La2Te in I4/mmm | linear response in PBEsol | electron-phonon coupling constant 0.63
Os2PtBe in F-43m | DFT (r2SCAN) | ΔEf 0.39 eV/atom
ThYH4 in P4/mmm | DFT (r2SCAN) | total magnetic moment per atom 0.00 Bohr magnetons per atom
NaSi2P3 in Cc | r2SCAN+rVV10 | total magnetic moment per atom 0.00 Bohr magnetons per atom
BaTi4S8 in R-3m | DFT (r2SCAN) | volume per atom 24.1 Å³/atom
CsRbO in R3m | r2SCAN+rVV10 | total magnetic moment per atom 0.00 Bohr magnetons per atom
PbKF3 in R3c | DFT (r2SCAN) | volume per atom 19.2 Å³/atom
CaCdPI in P63mc | DFT (r2SCAN) | density 4.39 g/cc | energy above the lowest-energy combination of other phases 69 meV per atom | atomization energy per atom 3.03 eV/atom
Ta3ScC4 in Pm-3m | DFT-PBEsol | density 11.93 g/cc | density of states at the Fermi energy 0.27 per eV per atom
Mg2GeO4 in Imma | a calculation of effective masses (r2SCAN on HSE06's structure, without spin-orbit coupling) | ⟨mh*⟩ 4.09 m0 | electron density-of-states effective mass 0.34 m0 | effective electron mass mn* in the direction of lowest mass 0.32 m0 | electron effective mass in the heaviest direction 0.37 m0 | energy separation to the next conduction band at the CBM 1.66 eV | density of states effective mass of holes mdh 7.41 m0
Co2KSe2Br2 in Immm | r2SCAN+rVV10 | largest site-resolved magnetic moment 1.05 μ_B | magnetization 0.00 T | modulus of the electron spin polarization P(EF) 0.0 % | magnetic energy difference ΔE = E_other − EFM (lowest-energy other order) -23 meV per magnetic atom
PbAs2O6 in P-31m, temperature: 300 | DFT (r2SCAN) | lattice thermal conductivity along the most conductive direction at 300 K (BTE, r2SCAN) 10.47 W/(m·K) | direction-averaged phonon thermal conductivity of the isotopically pure crystal at 300 K from the Boltzmann transport equation with r2SCAN 8.16 W/(m·K) | four-phonon contribution to the total scattering rate of heat-carrying phonons at 300 K (BTE, r2SCAN) 7 % | cutoff MFP giving half of the total lattice thermal conductivity at 300 K by the BTE with the r2SCAN meta-GGA 13.1 nm